## an extra S atom in amorphous Ta2N, mean over cells, most stable site half filled in equilibrium with ideal triplet S2 gas
PBEsol on rescaled r²SCAN geometries results
remark: not checked against measurements; a most stable site has a host atom moved to another place, and a lower one may have been missed; a learned potential made the glass
lg(p_gas/bar) at 25 °C: -92.8
lg(p_gas/bar) at 100 °C: -72.1
lg(p_gas/bar) at 400 °C: -35.6

## additional F atom in a-Ti47N33O20, mean of per-cell values, equilibrium occupation probability of 0.5 for the minimum-energy site, ideal gaseous F2
RPBE on rescaled r²SCAN geometries results
remark: not checked against measurements; a site's energy may be too low, if the glass itself settled; a most stable site has a host atom moved to another place, and a lower one may have been missed; the glass itself settled at a site, which makes this unsure; a cell of the glass isn't fully settled; a learned potential made the glass
lg(p_gas/bar) at 25 °C: -138.0
lg(p_gas/bar) at 100 °C: -108.5
lg(p_gas/bar) at 400 °C: -56.5

## additional Cl atom in a-Ru80P20, mean of per-cell values, equilibrium occupation probability of 0.5 for the minimum-energy site, ideal gaseous Cl2
r2SCAN results
remark: not checked against measurements; a most stable site has a host atom moved to another place, and a lower one may have been missed; a site's energy may be too low, if the glass itself settled; a learned potential made the glass
lg(p_gas/bar) at 25 °C: 67.9
lg(p_gas/bar) at 100 °C: 56.2
lg(p_gas/bar) at 400 °C: 35.2

## additional Ar atom in a-Ru50Ta50, mean over cells, most stable site half filled in equilibrium with ideal Ar gas
r2SCAN results
remark: not checked against measurements; a site's energy may be too low, if the glass itself settled; a most stable site has a host atom moved to another place, and a lower one may have been missed; a learned potential made the glass
lg(p_gas/bar) at 25 °C: 113.7
lg(p_gas/bar) at 100 °C: 92.2
lg(p_gas/bar) at 400 °C: 54.0

## an extra Cl atom in amorphous Ru37Ta37N26, mean over cells, most stable site half filled in equilibrium with ideal Cl2 gas
r2SCAN results
remark: not checked against measurements; a most stable site has a host atom moved to another place, and a lower one may have been missed; a site's energy may be too low, if the glass itself settled; a learned potential made the glass
lg(p_gas/bar) at 25 °C: 2.7
lg(p_gas/bar) at 100 °C: 4.0
lg(p_gas/bar) at 400 °C: 6.1

## additional Cl atom in a-W36Si14N50, mean of per-cell values, equilibrium occupation probability of 0.5 for the minimum-energy site, ideal gaseous Cl2
PBEsol on rescaled r²SCAN geometries results
remark: not checked against measurements; a cell of the glass isn't fully settled; a site's energy may be too low, if the glass itself settled; a most stable site has a host atom moved to another place, and a lower one may have been missed; a learned potential made the glass
lg(p_gas/bar) at 25 °C: -30.2
lg(p_gas/bar) at 100 °C: -22.3
lg(p_gas/bar) at 400 °C: -8.4